Computed values

Q: What does DFT (r2SCAN) give for Al substituting for Co at the B20 CoSi(001)/O-terminated α-quartz SiO2(0001) coincidence interface (solute occupying the most open Co site, one per 1.54 nm², surface cells matched 8:7, rotated by 0°, SiO2 strained 2.9% and 1.8%) (remark: not checked against measurements; an idealized interface, with no sites tried inside the SiO2; the partner has distorted; r2SCAN probably overstates its magnetism; the host has moments that may be an artifact; the interface was relaxed in a higher electronic state)?
A: The segregation energy from substitutional solution in the CoSi bulk (negative when the solute is bound) is -2.11 eV.